Calculated properties

Task: estimate the r2SCAN+rVV10 result for kesterite CZGeS.
Answer: V/N 18 Å³ per atom